Computed values

rev-vdW-DF2 gives the reaction Al(C2H5)* + H* → Al* + C2H6* on Al/Cu-terminated θ-CuAl2(101) a Al-C distance in the transition state (breaking bond) of 2.18 Å, a C-H distance in the transition state (forming bond) of 1.55 Å, a magnitude of the transition state's imaginary frequency (rigid slab) of 1308 cm-1, a net Bader charge on the adsorbate in the transition state of 0.12 e and a zero-point correction to the forward barrier of -0.04 eV. HSE06 gives K on Ga's site in beta-Ga2O3 (space group C2/m) (on the Ga site with 6 O neighbours at a mean 2.00 Å, net spin 1 μB at charge -1 and 0 μB at charge -2) (remark: one charge is never the lowest (negative U)) a mass-weighted displacement ΔQ between the charge states (-1/-2) of 2.51 amu^½ Å and a largest displacement of an atom between the charge states (-1/-2) of 0.17 Å. HSE06//r²SCAN+rVV10 predicts that Ge(110), with one H on each top Ge atom, after adsorbing 1.5 O per nm² (1.36 nm² cell) (remark: r2SCAN+rVV10 missed its lab check on level shifts) has a shift of the vacuum level from the unmodified surface (against the potential deep in the slab) of 0.29 eV. PBE0-D3(BJ)/SMD//B3LYP-D4 predicts that the Si–Ge bond-breaking reaction in the etching of SiGe by aqueous HF2⁻ with NH4⁺, modeled by the SiH(GeH3)(OH)-GeH3 cluster (3 extra explicit H2O, [preassociated etchant] = 1 M, associative mechanism) (remark: this method missed its lab check) has a Gibbs energy of the product complex relative to the separated reactants (25 °C) of -63.2 kJ/mol. rev-vdW-DF2 gives the band of the Al-O stretch of OH bonded to Al (one mode per cell) at the reacting site after the step Al-O-H* + HfCl4 → Al-O-HfCl3* + HCl (earlier: AlMe3 monomer binds at O-H and loses Me as CH4, then H2O replaces the grafted group's Me with OH, releasing CH4 (twice)) on Q³ α-cristobalite SiO2(101) surface (4.9 SiOH nm⁻²) (1.6 nm² surface cell) (remark: such values missed their lab check in r2SCAN+rVV10; the product may have lower forms; less sure, as it couples to atoms that were held) a harmonic wavenumber of 796 cm-1. binary-encounter-Bethe (BEB) theory on G0W0 levels//ωB97X-D3(BJ) predicts that gaseous BCl2(NCO) (name: dichloro(isocyanato)borane) (remark: not checked against measurements) has an electron energy at the peak of the ionization cross section of 79 eV. r2SCAN predicts that an O vacancy with added H near the Al2O3/GaN(0001) interface (1.1 Å into amorphous Al2O3 from interface 1 (Ga face, (0001), of GaN)) (remark: one site in one model; one charge is only metastable; includes a wider rearrangement of the stack; its depth differs with its charge; the same calculation in HSE06 missed its lab check) has a transition level above valence band of GaN (+1/-1) of 2.76 eV and a transition level above valence band of GaN (0/-1) of 2.40 eV. r²SCAN+rVV10//rev-vdW-DF2 gives the reaction Pt(CH2CHCH2)2* + H* → Pt(CH2CHCH2)* + CH3CHCH2* on Si-terminated PtSi(011) (axes b < a < c) precovered with 2.5 H per nm² (supercell area of 1.58 nm²) (remark: the same calculation in rev-vdW-DF2 missed its lab check on clean surfaces' barriers; the barrier may be too low, as DFT didn't follow the whole path; DFT didn't follow the whole path) an activation barrier from the separately adsorbed reactants of 1.98 eV.